Calculated properties

Compound & Symmetry & Method & Calculated Kane parameter Ep for the transition across the lowest direct bandgap [eV] \\
\hline
Ca4AsCl5 & P-3m1 & r2SCAN meta-GGA & 1.65 \\